1. tungsten mononitride (space group No. 221), interstitial hydrogen ($\mathrm{H_{i}}$) diffusion, no tunneling: r²SCAN + harmonic transition-state theory (remark: not checked against measurements) diffusion isotope effect D$_D$/D$_H$ (T = 100 °C) 0.60, diffusion isotope effect D$_D$/D$_H$ (T = 400 °C) 0.67, diffusion isotope effect D$_D$/D$_H$ (T = 800 °C) 0.69